| Compound | Symmetry | Functional | Result |
|---|---|---|---|
| La2S2BrI | Pmm2 | HSE06+D3 | D_calc 4.127 g/cm3; average distance from each atom to its closest neighbor 2.924 Å; a-axis length 4.477 Å; b-axis lattice constant 5.481 Å; average nearest-neighbor distance at the 6-coordinate La site 2.937 Å |
| ScTiP2 | P4/mmm | DFT (r2SCAN) | D_calc 3.776 g/cm3; average distance from each atom to its closest neighbor 2.565 Å; a-axis length 3.642 Å; lattice parameter c 5.131 Å; average nearest-neighbor distance at the 6-coordinate Ti site 2.572 Å |
| GeSbF5 | C2/c | DFT (r2SCAN) | D_calc 3.806 g/cm3; average distance from each atom to its closest neighbor 2.046 Å; a-axis length 8.707 Å; lattice parameter c 8.457 Å; ∠(a, c) of the conventional cell 109.9 degrees; average nearest-neighbor distance at the 6-coordinate Sb site 2.211 Å |
| Y4PNS2 | P2/m | DFT (r2SCAN) | D_calc 4.827 g/cm3; average distance from each atom to its closest neighbor 2.624 Å; a-axis length 6.620 Å; b-axis lattice constant 3.803 Å; lattice parameter c 6.716 Å; ∠(a, c) of the conventional cell 109.0 degrees |